DFT results

compound  symmetry  case  functional  remark  result
Co3BeSi4  R-3m, No. 166  -  r2SCAN  -  K0 202 GPa
Hf3ZrO  Cm, No. 8  -  r2SCAN  -  width of the energy window where the principal components of Re ε differ in sign 0.00 eV; CIELAB chroma C*ab 1; L* value 78; CIE a* -1; CIE 1976 colour parameter b* -1; lowest plasma energy ħω_p over all polarisations 1.86 eV
ZnNi3O2(SeO3)2  R-3m, No. 166  -  r2SCAN+U  -  E_form -1.1 eV per atom
HfTiTa2Al3  P-6m2, No. 187  -  r2SCAN  -  crystal density 9.25 g/cc; decomposition energy (negative if stable) 36 meV/atom; crystal binding energy relative to isolated atoms 5.76 eV per atom; electronic DOS g(EF) 0.54 per eV per atom
NiV2O6 (nickel metavanadate)  R3, No. 146  -  r2SCAN+U  -  site magnetic moment (max.) 1.64 μB; μ_0M_s 0.00 T; lowest energy among non-FM spin configurations, referenced to FM -0.5 meV per magnetic atom
ZnGa2GeN4  I-42m, No. 121  temperature: 300  Boltzmann equation in PET-MAD, on a structure that the potential relaxed and DFT didn't  -  coherence (tunnelling) conductivity normalised to total κL at room temperature (BTE, MLIP force constants) 0.30 %; Γ_4ph/Γ_total of heat-carrying modes (300 K, BTE, ML potential) 3.3 %; mean free path above which phonons carry half of the heat at room temperature (Boltzmann transport, machine-learned potential) 319.8 nm; aa component of the lattice thermal conductivity tensor at room temperature (phonon Boltzmann equation, ML interatomic potential) 89.73 W/mK; b-axis lattice thermal conductivity at room temperature (machine-learned interatomic potential, phonon BTE) 89.73 W/mK; lattice thermal conductivity κL in the c direction at room temperature from the phonon BTE with a machine learning interatomic potential 89.85 W/mK
PbY2Mn3Te14  P4mm, No. 99  wavelength: 633, thickness: 10  r2SCAN+rVV10  -  CIE a* 19; CIE 1976 colour parameter b* -8; CIELAB chroma C*ab 20; flat-surface solar absorptance 44 %; visible light transmittance of a film 10 nm thick 62 %; width of the energy window where the principal components of Re ε differ in sign 1.73 eV
CdP2 (cadmium diphosphide)  I4122, No. 98  (110) surface plane  r2SCAN  -  γ_surf 0.8 J m-2
AuSi2P3  Cmc21, No. 36  gap: own, wavelength: 1310, thickness: 500  r2SCAN with independent particles and HSEsol's gap, at 1310 nm  -  sub-direct-gap refractive index n(1310 nm) 3.76; Δn at 1310 nm (for hν < direct Eg) 0.151
TlAgI2  I4/mcm, No. 140  carriers: electrons  PBEsol, with HSE06's band energies  -  percentage of n-type resistivity due to acoustic-phonon scattering, rounded to the nearest 5% 5 %; electron density-of-states effective mass (HSE06) 0.49 mₑ; conduction-band valley factor 1.0
chalcopyrite CuBSe2  -  -  r2SCAN  -  ε_elec from r2SCAN 8.83
Zr2NH2  P-3m1, No. 164  -  r2SCAN  -  magnetization M 0.0 μ_B/atom
Bi6RuO12  P-1, No. 2  -  r2SCAN  -  magnetization M 0.0 μ_B/atom
RhIrO4(110)  P-421m, No. 113  -  r2SCAN  -  electron work function 6.3 eV
O'3-sodium nickelate  -  -  r2SCAN  the magnetic order is undecided  magnetization M 0.2 μ_B/atom
OsIr2ZnGa2Ge2  Pnn2, No. 34  -  r2SCAN  -  E_form -0.3 eV per atom